Calculated properties

Within PBEsol, ZrTi$_2$Hg in P4$_2$/mmc is found to have a volume of 18.3 Å³ per atom.
Within r2SCAN, KLaGeSe$_4$ in P2$_1$ is found to have a volume of 30.5 Å³ per atom.